Simulation summary

C4H6N6O3 (C2/c); rVV10; ΔE$_{f}$ -0.1 eV per atom